Calculated properties

| formula | symmetry | system | functional | remark | result |
|---|---|---|---|---|---|
| monoclinic HfO₂ | - | Ti dopant on a Hf site (TiHf), overall spin moment 0 μB when the defect charge is 0, 1 μB when it is -1 | HSE06 | such values missed their lab check | FWHM at 0 K of the luminescence from electron capture by a centre of charge 0 0.59 eV |
| 4H-SiC | P6₃mc | interstitial H (Hᵢ), total magnetization (μB): 1 for q = 0, 0 for q = -1, metastable minimum for q = -1 | HISS | one charge is never the lowest (negative U); such values missed their lab check | FWHM at 0 K of the luminescence from electron capture by a centre of charge 0 0.58 eV; luminescence band width at 0 K for capture of a hole by the defect with charge -1 0.52 eV |
| GaN | - | Pt dopant on a Ga site (PtGa), overall spin moment 3 μB when the defect charge is 0, 2 μB when it is -1 | r2SCAN | such values missed their lab check | luminescence band width at 0 K for capture of a hole by the defect with charge -1 0.33 eV |
| beta-Si₃N₄ | - | interstitial Fe (Feᵢ), total magnetization (μB): 2 for q = 0, 3 for q = -1, metastable minimum for q = 0 | HSE06 | a lower electronic state was found; such values missed their lab check | FWHM at 0 K of the luminescence from electron capture by a centre of charge 0 0.40 eV; luminescence band width at 0 K for capture of a hole by the defect with charge -1 0.46 eV |
| Si | - | substitutional Rh dopant (RhSi), overall spin moment 0 μB when the defect charge is +1, 1 μB when it is 0 | HISS | such values missed their lab check | FWHM at 0 K of the luminescence from electron capture by a centre of charge +1 0.13 eV; luminescence band width at 0 K for capture of a hole by the defect with charge 0 0.14 eV |